Computed values

Within r2SCAN+rVV10, the Ag interstitial (Ag_i) in Ge4SeS3 [No. 2] (an ordered alloy) is found to have a closest silver–germanium distance, charge state +1 of 2.46 Å and a closest silver–germanium distance, charge state -1 of 2.45 Å.